Hg₃Se₂Te₄Zn₃ [Pmm2, orthorhombic], neutral Zn-on-Hg antisite defect (site 2 of 3), 24-atom supercell, elemental reference states by DFT-LDA (remark: doubtful: it includes the strain energy of another functional's geometry) => defect formation energy -0.5 eV
O₆Si₂Sn [C222, orthorhombic] by SG4 => V/N 16 Å³/atom
AgNiRu₂ [Cmmm, orthorhombic], substitutional Cu on the Ag site, 1 in every 9 substituted by MACE-MPA-0 (machine-learned potential) => ΔE_sub -0.9 eV
V4W3Cr [P4/mmm], neutral Cr-on-V antisite (8-fold site), 32-atom cell, from the pure elements by SevenNet-l3i5 (machine-learned potential) => defect formation energy 0.2 eV
PdSi₂Zr₂ [P4/mbm, tetragonal], neutral Pd-on-Zr antisite defect, 40-atom simulation cell by PBEsol+DMFT => largest paramagnetic-state d-shell local moment at long times 0.026 μB, largest instantaneous d-electron local moment 0.800 μB
(100) In₃Ru surface [Pnma, orthorhombic], film 10.9 angstroms in thickness by HISS => calculated band gap 0.0 eV
(101̄0) Al₃Ga₂IrSc₃ surface [P6̄2m, hexagonal], film 23.0 angstroms in thickness by DFT (PBEsol) => WF 3.7 eV
ordered Ga₀.₇₅Al₀.₂₅P [I2₁2₁2₁, orthorhombic] by r2SCAN meta-GGA => cell length a 5.459 Å, unit-cell parameter b 5.459 Å, lattice constant c 21.84 Å
In₃Te₄ [R3̄m, rhombohedral], substitutional Sn on the In site (site 1 of 2), 1 in every 12 substituted by r2SCAN meta-GGA (remark: doubtful) => density of states within about 0.4 eV of the Fermi energy 0.213 states/eV per atom
α-vanadium pentoxide, substitutional Al on the vanadium site, 1 in every 8 substituted by RS-DDH => calculated widest band gap in the vicinity of the Fermi level 3.007 eV, calculated highest occupied to lowest unoccupied eigenvalue gap 3.007 eV, cell spin magnetic moment 2 μB, maximum spin magnetic moment on a single atom 1.478 μB; vs lab value: undoped V2O5 (Pmmn): band gap 2.2 eV (indirect)
(010) ordered GaP₀.₂Sb₀.₈ surface [Imm2, orthorhombic], film 10.6 angstroms in thickness by MGGAC => EA 4.0 eV
Zr6PtPd [I4/mmm], (100) surface, 9.3 Å film by DFT (PBEsol) => WF 3.8 eV